Calculated properties

clean α-Al2O3(0001) surface, surface Al atom (bonded to 3 O, and to O of the adsorbate; 0.5 Å above the adsorbate-free surface's top heavy atom) beside intact adsorbed CO2, coverage 0.73 per nm²; HSE06 ΔSCF on r2SCAN+rVV10 geometries (remark: its calibration, in a metal, may not carry over); E_B(Al 2p3/2) (adsorbate-free surface E_vac = 0, calibrated to one experimental line): 79.60 eV